| Formula | System | Theory | Remark | Minimum energy thermochemically required for the reaction at 0 K [eV] |
|---|---|---|---|---|
| gas-phase dissociative electron attachment e⁻ + TaO(OMe)2 → TaO(OMe) + OCH3⁻ | - | ωB97M-V//ωB97X-D3(BJ) | not checked against measurements; spin-contaminated | 3.49 |
| electron-induced heterolytic cleavage InClI2 → InClI⁺ + I⁻ in the gas phase | - | PBE0-D3(BJ)//ωB97X-D3(BJ) | not checked against measurements | 7.34 |
| electron-induced heterolytic cleavage HfCl(OH)3 → Hf(OH)3⁺ + Cl⁻ in the gas phase | - | ωB97M-V//ωB97X-D3(BJ) | not checked against measurements | 8.20 |
| gas-phase dissociative electron attachment e⁻ + Mo(EtCp)(CO)2(NO) → Mo(EtCp)(CO)2 + NO⁻ | - | B2GP-PLYP-D3(BJ)//ωB97X-D3(BJ) | not checked against measurements | 3.95 |
| reaction CFClBr2(g) + e⁻ → CClBr2⁻(g) + F(g) | - | r²SCAN-D4//ωB97X-D3(BJ) | not checked against measurements | 2.17 |
| gas-phase dissociative ionization e⁻ + SnMe2(OMe) → SnMe(OMe)⁺ + CH3 + 2 e⁻ | - | PBE0-D3(BJ)//ωB97X-D3(BJ) | not checked against measurements | 9.23 |
| ion-pair production in the gas phase (e + SbCl2(SH) → SbCl2⁺ + SH⁻ + e) | - | ωB97M-V//ωB97X-D3(BJ) | not checked against measurements | 8.62 |
| gas-phase dissociative electron attachment e⁻ + ZnCl(OiPr) → Zn(OiPr) + Cl⁻ | - | ωB97M-V//ωB97X-D3(BJ) | not checked against measurements | 0.92 |
| the gas-phase dissociative electron attachment e⁻ + MoOS2 → MoS2 + O⁻ | - | CCSD(T)//ωB97X-D3(BJ) | not checked against measurements; some of this molecule's thresholds have a large triples correction | 4.59 |
| ion-pair production in the gas phase (e + RhF2(OH) → RhF2⁺ + OH⁻ + e) | - | PBE0-D3(BJ)//ωB97X-D3(BJ) | not checked against measurements | 11.10 |
| Cl⁺ fragment ion production via e⁻ + TaCl3(NH2) → TaCl2(NH2) + Cl⁺ + 2e⁻ in the gas phase | - | PBE0-D3(BJ)//ωB97X-D3(BJ) | not checked against measurements; a ground state's spin is unsure | 17.48 |
| e + NbOF2 → F + NbOF+ + 2e (dissociative ionization, gas phase) | - | r²SCAN-D4//ωB97X-D3(BJ) | not checked against measurements | 14.48 |
| the gas-phase dissociative electron attachment e⁻ + BF(OH2) → B(OH2)⁻ (as loosely held pieces) + F | - | B2GP-PLYP-D3(BJ)//ωB97X-D3(BJ) | not checked against measurements; the neutral has a lower form | 1.82 |
| reaction MoF5(SH)(g) + e⁻ → MoF5⁻(g) + SH⁺(g) + e⁻ | - | PBE0-D3(BJ)//ωB97X-D3(BJ) | not checked against measurements | 8.45 |
| gas-phase ion-pair formation e⁻ + AsMe2(iPr) → AsMe(iPr)⁺ + CH3⁻ + e⁻ | - | B2GP-PLYP-D3(BJ)//ωB97X-D3(BJ) | not checked against measurements | 10.14 |
| HfCl2⁺ + NH3 + 2e⁻ channel in electron ionization of gas-phase HfCl2(NH3) | - | PBE0-D3(BJ)//ωB97X-D3(BJ) | not checked against measurements | 8.28 |
| CoCl2⁺ + AsH3 + 2e⁻ channel in electron ionization of gas-phase CoCl2(AsH3) | - | r²SCAN-D4//ωB97X-D3(BJ) | not checked against measurements | 10.55 |
| reaction CoHCl2(g) + e⁻ → CoHCl⁻(g) + Cl(g) | - | ωB97M-V//ωB97X-D3(BJ) | not checked against measurements | 0.55 |
| the gas-phase dissociative electron attachment e⁻ + InMe2 → InMe + CH3⁻ | - | r²SCAN-D4//ωB97X-D3(BJ) | not checked against measurements | 1.20 |
| dissociative electron capture by ICl yielding I⁻ + Cl in the gas phase | - | r²SCAN-D4//ωB97X-D3(BJ) | not checked against measurements | -0.90 |
| the gas-phase ion-pair formation e⁻ + MoHCl4 → MoCl4⁺ + H⁻ + e⁻ | - | r²SCAN-D4//ωB97X-D3(BJ) | not checked against measurements | 9.30 |
| gas-phase dissociative ionization e⁻ + C5Me5H → C9H13 (SMILES CC1=C(C)C(C)=C(C)[CH]1) + CH3⁺ + 2 e⁻ | parent molecule: pentamethylcyclopentadiene | PBE0-D3(BJ)//ωB97X-D3(BJ) | - | 12.75 |
| gas-phase dissociative electron attachment e⁻ + Hacac → acac + H⁻ | parent molecule: acetylacetone (enol), acac: the neutral radical of the acetylacetonato ligand | B2GP-PLYP-D3(BJ)//ωB97X-D3(BJ) | not checked against measurements | 3.55 |
| reaction CBrI3(g) + e⁻ → CI3⁻(g) + Br(g) | - | B2GP-PLYP-D3(BJ)//ωB97X-D3(BJ) | not checked against measurements | -0.18 |
| e + C2F3Cl → F + CF2CCl+ + 2e (dissociative ionization, gas phase) | parent molecule: chlorotrifluoroethylene | B2GP-PLYP-D3(BJ)//ωB97X-D3(BJ) | this method's mean absolute error is over its lab check's limit; a ground state's spin is unsure | 14.38 |
| the gas-phase dissociative ionization e⁻ + AlH2(NMe2) → AlH2 + NMe2⁺ + 2 e⁻ | - | B2GP-PLYP-D3(BJ)//ωB97X-D3(BJ) | not checked against measurements; a ground state's spin is unsure; the ion is taken intact, though it has a lower isomer | 12.89 |
| dissociative electron capture by gaseous GeBrI3 to give GeBrI2 + I⁻ | - | PBE0-D3(BJ)//ωB97X-D3(BJ) | not checked against measurements | -0.65 |
| the gas-phase ion-pair formation e⁻ + AlH(OSiMe3) → AlH⁺ + OSiMe3⁻ + e⁻ | - | CCSD(T)//ωB97X-D3(BJ) | not checked against measurements | 9.57 |
| gas-phase ion-pair formation e⁻ + Pd(allyl)H → Pd(allyl)⁺ + H⁻ + e⁻ | - | r²SCAN-D4//ωB97X-D3(BJ) | not checked against measurements | 8.54 |
| the gas-phase dissociative electron attachment e⁻ + TeO2F → TeO2⁻ + F | - | CCSD(T)//ωB97X-D3(BJ) | not checked against measurements | 0.21 |
| dissociative electron capture by gaseous LaCl2 to give LaCl + Cl⁻ | - | B2GP-PLYP-D3(BJ)//ωB97X-D3(BJ) | not checked against measurements; a ground state's spin is unsure | 1.73 |
| the gas-phase dissociative ionization e⁻ + Fe(CO)3(N2) → Fe(CO)2(N2)⁺ + CO + 2 e⁻ | - | PBE0-D3(BJ)//ωB97X-D3(BJ) | not checked against measurements | 8.12 |